With r2SCAN ΔSCF on r2SCAN+rVV10 geometries, we obtain for a C atom (in C11H24N3Zr; bonded to 3 H and N; C-N 1.44 Å; one of 2 alike) of reacted ZrCp(NMe2)3 (turned into C11H24N3Zr (with H from the slab, on O)) on a-SiO2 (4.1 OH/nm²) (coverage 0.69 per nm²) (remark: not checked against measurements; one small patch, and a learned potential made the glass; the surface is metastable, as it has a lower form; other products may be lower) a shift in C 1s binding energy from that of C bonded to 3 H and N in tris(dimethylamido)cyclopentadienylzirconium vapour of -0.41 eV and an initial-state part of the C 1s shift (relative to C bonded to 3 H and N in gaseous ZrCp(NMe2)3) of 0.10 eV.
Calculations on Cr_C in cubic diamond (carbon) (charge -1, 1 unpaired electron) with DFT-r2SCAN (remark: rough, as its electronic state depends on the k-points) yield a Cr-C bond length (4 nearest C atoms) of 1.77 Å and a Cr–C stretching force constant for the 4 nearest C neighbors of 28.1 eV/Å².
Calculations on gaseous Ga(NH2)(NHtBu)2 (name: amidobis(tert-butylamido)gallium) with ωB97M-V without VV10//ωB97X-D3(BJ) yield a permanent dipole moment (PDM) of 0.74 D.
Calculations on S on O's site next to Ta on Hf's site in monoclinic HfO2 (P21/c) (charge -1, spin 1, on the O site with 3 Hf at a mean 2.08 Å, about C1 symmetry, nucleus: S with 1 Ta at 2.33 Å, 3 Hf at 2.37 to 3.07 Å and 1 O at 2.68 Å, part of the defect, 2.33 Å from the atom with the most spin) with DFT-HSE06 (remark: the isotropic part lacks core polarization) yield an A_iso(³³S) of -6.86 MHz and a dipolar part T of the ³³S hyperfine tensor (A∥ = A_iso + 2T) of -0.62 MHz.
Calculations on an O atom (bonded to 2 Ga and 1 Zn at 1.83 to 1.93 Å) in a-In–Ga–Zn–O with cation ratio In:Ga:Zn = 1:4:1 (defect-free, quenched sample 6) with HSE06 on r2SCAN geometries (remark: such values missed their lab check; a learned potential made the glass) yield a nuclear quadrupole coupling constant C_Q of ¹⁷O of 6.07 MHz.
With ωB97X-D3(BJ), we obtain for gaseous ScCp2(SH) (name: bis(cyclopentadienyl)(sulfanyl)scandium) a ZPE of 4.900 eV.
With rev-vdW-DF2, we obtain for the reaction SiI2OH* → SiI2* + OH* on Si-terminated Mo5Si3(110) (remark: not checked against measurements) a ΔEr (each adsorbed species calculated separately) of -0.12 eV.
Calculations on the RC of the gas-phase protolysis Ni(acac)2 + CH3CH(CH3)OH -> Ni(CH3CH(CH3)O)(acac) + Hacac (triplet; Hacac: acetylacetone (enol), acac: acetylacetonate) with PW6B95-D3(BJ)//ωB97X-D3(BJ) (ωB97X-V for some structures) (remark: not checked against measurements; a ground state's spin is unsure) yield a H_rel (298 K, separated reactants as zero) of -58.7 kJ/mol.
Calculations on Re_Cd in greenockite (cadmium sulfide) with DD-RSH-CAM yield a Re–S nearest-neighbour bond length for charge +3 of 2.22 Å, a displacement of Re from the lattice site in charge state +3 of 0.02 Å, a Re–S nearest-neighbour bond length for charge +2 of 2.25 Å, a displacement of Re from the lattice site in charge state +2 of 0.02 Å, a Re–S nearest-neighbour bond length for charge 0 of 2.48 Å and a displacement of Re from the lattice site in charge state 0 of 0.04 Å.
With r2SCAN+rVV10, we obtain for (0001)-oriented wurtzite Al0.67Sc0.33N between short-circuited titanium-terminated TiN(111) electrodes (8 cation planes thick, ordered alloy with zigzag chains of the rarer cation, rock-salt TiN strained to fit the film, abrupt single-domain model, with W in place of the metal of the electrode's first plane at its top interface, polarized toward the top interface) (remark: not checked against measurements; the electrode is strained by up to 5.6%; an electrode reconstructed) a change in the top-interface n-type Schottky barrier height relative to the unmodified interface of -0.33 eV.
Calculations on H2O* → OH* + H* on Ru(0001) with 3.1 nm⁻² of preadsorbed N,N'-dimethylacetamidinate (1.59 nm² cell, Me-amd: N,N'-dimethylacetamidinate) with r2SCAN+rVV10//rev-vdW-DF2 (remark: not checked against measurements) yield a ΔEr (each adsorbed species calculated separately) of -0.75 eV.
With LDA on rescaled PBEsol geometries, we obtain for rhodium (2 1 0) (#225) (unreconstructed, vicinal to (110)) (remark: not checked against measurements) a WF of 4.97 eV. In experiments on Rh (fcc, Fm-3m), the work function is 4.9 eV.
With DFT-r2SCAN, we obtain for an In atom (bonded to 6 O; to 5 O without the defect; 3.76 Å from the defect) at an O vacancy (charge +2; the missing O was bonded to 2 In and 2 Zn; nearest metals Zn at 2.2 Å, In at 2.3 Å, In at 2.5 Å, Zn at 2.5 Å and In at 3.4 Å) in amorphous In-Ga-Zn oxide (In:Ga:Zn = 10:1:1) (remark: such values missed their lab check, which had only other elements; a learned potential made the glass) a ¹¹⁵In C_Q of -265 MHz and a quadrupole asymmetry parameter η of 0.68.
With r2SCAN+rVV10, we obtain for the added Co atom (originally bonded to 4 Cl) carrying 2 C2H5 (the surface has 2 Cl fewer) on CoCl2(10-14) with one added CoCl2 unit (1.49 nm² cell) a Bader net atomic charge (NAC) of Co of 0.80 e, a total Bader charge of the ligands of -0.41 e, a Δz of the Co atom (positive outward) of 0.08 Å, a minimum Co-surface bond length of 2.29 Å and a number of remaining Co–surface bonds of 2.
Calculations on SiHCl3 adsorbed on Ru/Si-terminated CsCl-type RuSi(110) precovered with 6.2 CO per nm² (0.97 nm² cell) with rev-vdW-DF2 yield a longest Cl–Si bond in the adsorbed species of 2.05 Å and an intramolecular Si–H bond length of the adsorbed species of 1.48 Å.
Calculations on the reaction La-O + H2O → La-OH + H-O of one molecule with one La-O bond in La2O3 with an amorphous structure (at the bond with the lowest transition state found) with r2SCAN+rVV10 (remark: barely checked against measurements; a learned potential made the glass; probably about 0.2 eV too low, to judge by coupled cluster on molecules; the search is unsure in glasses with a metal; the molecule may have easier ways to react; the attacked bond doesn't fully break) yield a barrier to reaction from the molecule's energetically most favourable state beside the bond of 0.04 eV.
With rev-vdW-DF2 on r2SCAN+rVV10 geometries, we obtain for the reaction W-O + NH3 → W-NH2 + H-O of one molecule with one W-O bond in amorphous WO3 (lowest found in a search over such bonds) (remark: the same calculation in r2SCAN+rVV10 missed its lab check on reaction energies; a learned potential made the glass; its cells are open ones, with large voids; the search is unsure in glasses with a metal) a product-state energy with the free molecule plus empty glass as the zero of energy (negative = more stable) of -0.63 eV.
Calculations on a surface Y atom (bonded to 5 O, and to N of the adsorbate; 1.3 Å below the adsorbate-free surface's top heavy atom; one of 2 alike) beside the adsorbed product of the step O-H* + Ti(NMe2)4 → O-Ti(NMe2)3* + HNMe2 on hydroxylated (111) surface of bixbyite-type Y2O3 with a bridging OH coverage of 3.1 nm⁻² (coverage 0.52 per nm²) with HSE06 ΔSCF on r2SCAN+rVV10 geometries (remark: its lab check passed, but had no case like this; its calibration, in a metal, may not carry over; the product may have lower forms; less sure for a transition metal in a compound) yield an Y 3d5/2 BE (vs. E_vac of the adsorbate-free surface, one-point calibration to experiment) of 160.16 eV.
With DFT-r2SCAN, we obtain for niobium trialuminide (#139) (D022 structure, in shear on (110) along [1-10], other stresses relaxed) a minimum acoustic wave modulus ρv_min² (14% shear strain) of 55.7 GPa and a minimum acoustic wave modulus ρv_min² (17.5% shear strain) of 35.2 GPa.
With optB88-vdW//rev-vdW-DF2, we obtain for the decomposition of surface-bound Si3H8 to surface-bound SiH3SiHSiH3 and H on Si-terminated PtSi(011) (b < a < c) bearing an F precoverage of 5.1 per nm² (1.58 nm² cell) (remark: the same calculation in rev-vdW-DF2 missed its lab check on clean surfaces' barriers; it may split as it lands) an activation barrier relative to the adsorbed reactant of 0.44 eV.
With DFT-PBEsol, we obtain for a single Pb adatom on W(100) (remark: the same calculation in r2SCAN+rVV10 missed its lab check on metal adatoms) an E_ads (vs. isolated atom, negative = bound) of -4.884 eV.
With DD-r2SCAN, we obtain for C_O in ordered Hf0.5Zr0.5O2 (#7) (on the O site with 2 Hf + 2 Zr neighbours at a mean 2.19 Å, net spin 1 μB at charge -1 and 0 μB at charge -2) (remark: one charge is never the lowest (negative U); such values missed their lab check) a reorganization energy in charge state -1, from the optimized geometry of charge state -2 of 1.04 eV, a dimensionless Huang–Rhys coupling constant S for the defect relaxing in charge state -1 from its charge -2 geometry of 28, a ħΩ (charge -1, -1/-2 configuration coordinate) of 30 meV, a reorganization energy in charge state -2, from the optimized geometry of charge state -1 of 1.07 eV, a dimensionless Huang–Rhys coupling constant S for the defect relaxing in charge state -2 from its charge -1 geometry of 28 and a ħΩ (charge -2, -1/-2 configuration coordinate) of 31 meV.
With DFT-HSE06, we obtain for the (Ga_Si + V_Si) complex in zinc blende Si0.5Ge0.5 (#216) (an ordered alloy, charge 0, spin 1/2, about C1 symmetry, nucleus: Si with 4 Ge at 2.39 to 2.41 Å, 2.4 Å from the atom with the most spin) a spin density integrated over the atom's Voronoi cell of 0.045 electrons, a local s-channel spin population (PAW-sphere projection) of 0.001 electrons, a p-orbital spin population in the atom's PAW sphere of 0.010 electrons and an atomic d spin population ρd (PAW sphere) of 0.004 electrons.
Calculations on the sublimation Al2(C11H23NO3)2(Me)2(s) → Al2(C11H23NO3)2(Me)2(g) (C11H23NO3 has SMILES COCCN(CC(C)(C)[O-])CC(C)(C)[O-]) (molecular crystal, space group P-1, 1 formula unit per primitive cell) with PBE0-D4//rev-vdW-DF2 (remark: the same calculation in rev-vdW-DF2 missed its lab check on differences between like compounds) yield a sublimation energy excluding zero-point and thermal contributions of 156.4 kJ/mol, a molar sublimation enthalpy Δ_subH_m(298 K) of 150.0 kJ/mol and a change in D4 dispersion energy on sublimation (static, gas minus crystal) of 178.7 kJ/mol.